compound, symmetry, case, method, remark, result
tetragonal Sr2Rh4AgSb3, P-4m2, "palladium replacing rhodium (site 1 of 3), on 1 of 16 sublattice sites", GGA-PBEsol, -, substitution energy E_sub 0.05 eV
Ru2CoNiGe4, Cm, "(010) surface, 5.6 Å film", HSE, doubtful: it includes the strain energy of another functional's geometry, surface energy 1.73 J/m2
trigonal Mg2Ir3Sb, P-3m1, "(10-10) face, t_film = 3.8 Å", HISS, -, vacuum work function 4.06 eV
CaMg2Cu2, -, "(010) surface slab, thickness t ≈ 9 Å (ordered-cell indices), Hg substitution at the outermost Mg sites", r²SCAN, -, N(E) within ~0.2 eV of EF 0.531 states/eV per atom
orthorhombic In3Ga3As2Sb4, Pmm2, "aluminum replacing gallium (site 1 of 3), on 1 of 6 sublattice sites", PBEsol+D3(BJ), doubtful: it includes the strain energy of another functional's geometry, substitution energy E_sub 0.05 eV
orthorhombic Cd3ZnSeTe3, Pmm2, "gallium replacing cadmium (next to 1 Se and 3 Te), on 1 of 12 sublattice sites", vdW-DF2, doubtful: it includes the strain energy of another functional's geometry, substitution energy E_sub 0.51 eV
Fe3Ni20B6, Fm-3m, "neutral B-on-Ni antisite (12-fold site), 29-atom cell", r²SCAN, -, N(E) within ~0.4 eV of EF 0.648 states/eV per atom; spin polarization around the Fermi energy -31.04 %; total spin moment ms of the cell 14.47 μB; maximum atom-resolved spin moment 3.385 μB
tetragonal LaSc5Zn4, P4/mmm, "(101) face, t_film = 9.8 Å", vdW-DF3-opt2, -, vacuum work function 3.73 eV
cubic LaYAuZn, F-43m, "silver replacing gold, on 1 of 8 sublattice sites", optB88-vdW, doubtful: it includes the strain energy of another functional's geometry, substitution energy E_sub 0.97 eV
tetragonal Zr2AuAl2, P4/mbm, "platinum replacing gold, on 1 of 8 sublattice sites", GGA-PBEsol, -, N(E) within ~0.4 eV of EF 0.433 states/eV per atom
rhombohedral BaBiSbB2O7, R3, -, PBEsol+D3(BJ), -, enthalpy of formation -2.23 eV atom⁻¹
cubic YScPd2, Fm-3m, -, GGA-PBEsol, without LO-TO splitting, highest phonon wavenumber at q = 0 (without LO–TO splitting) 206 cm-1
Pt4Cu3Al, C2/m, -, vdW-DF3-opt1, -, N(E) within ~0.2 eV of EF 0.374 states/eV per atom
rhombohedral Bi, R-3m, "substitutional aluminum, on 1 of 32 sublattice sites", HSE, doubtful, N(E) within ~0.4 eV of EF 0.189 states/eV per atom
CdGePAs, Cc, "Se substituting for P, 1 in 8", AM05, -, calculated gap between the highest occupied and lowest unoccupied levels 0.000 eV
triclinic Ba2Ni2As2N, P-1, -, r²SCAN, -, N(E) within ~0.4 eV of EF 0.584 states/eV per atom